We ran LDA on monoclinic ordered Sn0.25Ge0.75O2 [C2/m, #12] (uniaxially strained by -1% along [001]) and found that its longest Sn–X distance (X = first-shell neighbor) is 2.017 Å and its strain averaged over the two transverse directions is 0.367 %.

When Sn5Ge3 [Cm] (+3% uniaxial strain along [010]) is calculated with r2SCAN, the longest Sn–X distance (X = first-shell neighbor) is 2.842 Å and the strain averaged over the two transverse directions is -0.677 %.

When monoclinic ordered Sn0.25Ge0.375Si0.375 [Pm, #6] (+2.4% biaxial strain parallel to (001)) is calculated with r2SCAN, the longest Sn–X distance (X = first-shell neighbor) is 2.643 Å and the lattice strain perpendicular to the (001) planes is -1.033 %.

When monoclinic Ag5 Cu1 Sn2 [Pm, #6] (uniaxially strained by +3% along [100]) is calculated with PBE, the longest Sn–X distance (X = first-shell neighbor) is 3.105 Å and the strain averaged over the two transverse directions is -1.041 %.

When Sn4Ge9Si3 [Cm] (-3% biaxial strain in the (100) plane) is calculated with PBE, the longest Sn–X distance (X = first-shell neighbor) is 2.785 Å and the lattice strain perpendicular to the (100) planes is 1.309 %.

When orthorhombic O6 Pb2 Sn1 Ti1 [Pmm2, #25] is calculated with PBE, the longest Sn–X distance (X = first-shell neighbor) is 2.077 Å.

When TiSn3Se8 [C2/m] (+1% biaxial strain in the (100) plane) is calculated with r²SCAN+D3(BJ), the longest Sn–X distance (X = first-shell neighbor) is 2.750 Å and the lattice strain perpendicular to the (100) planes is -1.119 %.

We ran PBEsol on orthorhombic Ge3 Si2 Sn1 [Imm2, #44] (-2.4% biaxial strain parallel to (001)) and found that its longest Sn–X distance (X = first-shell neighbor) is 2.616 Å and its lattice strain perpendicular to the (001) planes is 1.907 %.

When monoclinic C1 Ge3 Si3 Sn1 [Cm, #8] (uniaxially strained by -1.5% along [010]) is calculated with PBE, the longest Sn–X distance (X = first-shell neighbor) is 2.265 Å and the strain averaged over the two transverse directions is 0.411 %.

When orthorhombic Ag1 Cu2 Ni3 Sn2 [Cmmm, #65] (+0.8% biaxial strain parallel to (100)) is calculated with PBE, the longest Sn–X distance (X = first-shell neighbor) is 2.922 Å and the lattice strain perpendicular to the (100) planes is -1.058 %.

We ran r2SCAN on α-SnCN2H5I3 [Amm2, #38] (uniaxially strained by +3% along [010]) and found that its longest Sn–X distance (X = first-shell neighbor) is 3.856 Å and its strain averaged over the two transverse directions is -0.013 %.

We ran PBE on orthorhombic ordered Sn0.5Ge0.5O2 [Cmmm, #65] (uniaxially strained by +3% along [001]) and found that its longest Sn–X distance (X = first-shell neighbor) is 2.088 Å and its strain averaged over the two transverse directions is -1.036 %.

When monoclinic Ge1 N8 Si2 Sn3 [Pm, #6] (-3.6% biaxial strain parallel to (001)) is calculated with PBEsol, the longest Sn–X distance (X = first-shell neighbor) is 2.120 Å and the lattice strain perpendicular to the (001) planes is 3.119 %.

When orthorhombic O6 Pb2 Sn1 Zr1 [Amm2, #38] (+1% biaxial strain parallel to (001)) is calculated with PBEsol, the longest Sn–X distance (X = first-shell neighbor) is 2.100 Å and the lattice strain perpendicular to the (001) planes is -0.798 %.

We ran PBE on monoclinic ordered Sn0.5Ge0.25Si0.25 [C2/m, #12] (+4.5% biaxial strain parallel to (100)) and found that its longest Sn–X distance (X = first-shell neighbor) is 2.958 Å and its lattice strain perpendicular to the (100) planes is -1.764 %.

When monoclinic C1 Ge5 Si5 Sn1 [Pm, #6] (uniaxially strained by -2% along [100]) is calculated with PBEsol, the longest Sn–X distance (X = first-shell neighbor) is 2.213 Å and the strain averaged over the two transverse directions is 0.481 %.

When SnBi [Cmce] (-2.25% uniaxial strain along [010]) is calculated with PBE, the longest Sn–X distance (X = first-shell neighbor) is 3.745 Å and the strain averaged over the two transverse directions is 0.837 %.

When monoclinic ordered Sn0.375Si0.125Ge0.5 [Cm, #8] (+1% biaxial strain parallel to (001)) is calculated with PBE, the longest Sn–X distance (X = first-shell neighbor) is 2.818 Å and the lattice strain perpendicular to the (001) planes is -0.682 %.

We ran rVV10 on orthorhombic C3 Si1 Sn4 [Pmm2, #25] (at 0.5 GPa) and found that its longest Sn–X distance (X = first-shell neighbor) is 3.014 Å and its relative volume change is -0.896 %.

We ran PBEsol on SnSi3C4 [Amm2] (+1.6% uniaxial strain along [100]) and found that its longest Sn–X distance (X = first-shell neighbor) is 2.111 Å and its strain averaged over the two transverse directions is -0.295 %.

We ran PBE on orthorhombic Au4 In3 Sn1 [Pmm2, #25] and found that its longest Sn–X distance (X = first-shell neighbor) is 3.161 Å.

We ran PBE on monoclinic C2 Ge3 Si4 Sn1 [Cm, #8] (uniaxially strained by -2% along [001]) and found that its longest Sn–X distance (X = first-shell neighbor) is 2.246 Å and its strain averaged over the two transverse directions is 0.400 %.

We ran PBEsol on Li2Ba2Cd3Sn3 [Cm] (-2.25% biaxial strain in the (100) plane) (remark: doubtful: the k-mesh, or the interpolation on it, may be too coarse) and found that its longest Sn–X distance (X = first-shell neighbor) is 3.042 Å and its lattice strain perpendicular to the (100) planes is 3.027 %.

We ran PBEsol on orthorhombic Pt3 Sn2 Zn3 [Pmm2, #25] (uniaxially strained by -1.6% along [100]) and found that its longest Sn–X distance (X = first-shell neighbor) is 3.375 Å and its strain averaged over the two transverse directions is 0.982 %.

We ran r2SCAN on orthorhombic Si1 Sn2 [Imma, #74] (uniaxially strained by +0.5% along [010]) and found that its longest Sn–X distance (X = first-shell neighbor) is 2.787 Å and its strain averaged over the two transverse directions is -0.118 %.

When monoclinic ordered Sn0.5Ge0.5Te [Cm, #8] (strained +3.6% in shear between [001] and [010]) is calculated with PBEsol (remark: doubtful), the longest Sn–X distance (X = first-shell neighbor) is 3.282 Å.

When orthorhombic ordered CoSn0.5Si0.5 [Imm2, #44] (-3% biaxial strain parallel to (100)) is calculated with PBE, the longest Sn–X distance (X = first-shell neighbor) is 2.656 Å and the lattice strain perpendicular to the (100) planes is 2.424 %.

We ran r2SCAN on orthorhombic Pb2 Se1 Sn1 Te2 [Imm2, #44] (+1.6% biaxial strain parallel to (010)) and found that its longest Sn–X distance (X = first-shell neighbor) is 3.291 Å and its lattice strain perpendicular to the (010) planes is -0.226 %.

When WSnO4 [Pnna] (-1% biaxial strain in the (100) plane) is calculated with PBEsol, the longest Sn–X distance (X = first-shell neighbor) is 2.354 Å and the lattice strain perpendicular to the (100) planes is 0.597 %.

We ran rev-vdW-DF2 on an isolated sheet of ordered Sn0.5Ge0.5Se (isotropic in-plane strain of +2.4%) (remark: doubtful) and found that its longest Sn–X distance (X = first-shell neighbor) is 2.805 Å.

When SnMoO5 [Amm2] (at 15 GPa) is calculated with PBEsol, the longest Sn–X distance (X = first-shell neighbor) is 2.070 Å and the relative volume change is -7.354 %.

We ran PBE on orthorhombic Ag3 Co3 Sn2 [Pmm2, #25] (+1% biaxial strain parallel to (100)) and found that its longest Sn–X distance (X = first-shell neighbor) is 3.145 Å and its lattice strain perpendicular to the (100) planes is -0.976 %.